Calculated properties

formula, case, theory, remark, X-ray absorption cross-section σ at O K-edge peak 1 of 4 [Mb], O K-edge XAS peak cross-section (peak 2 of 4) [Mb], peak absorption cross section σ_peak at the oxygen K edge (3rd peak out of 4) [Mb], photoabsorption cross-section σ at O K-edge peak 4 of 4 [Mb]
low-density amorphous InGaZnO4 (5.24 g/cm³), "O atom (of a hydroxyl; neighbours Ga at 1.94 Å (which has 5 O), In at 2.31 Å (6 O); H at 0.968 Å; 0.97 Å from the defect) at interstitial H (charge +1; as a hydroxyl; nearest metals Ga at 2.4 Å, Ga at 2.6 Å, In at 2.8 Å, In at 3.1 Å and Zn at 3.3 Å), spectral broadening 1 eV, measured ZnO peak used as the energy calibration standard", r2SCAN with half a core hole, not checked against measurements; a learned potential made the glass; includes a lasting rearrangement of the glass, 1.00, 1.01, 1.11, 0.49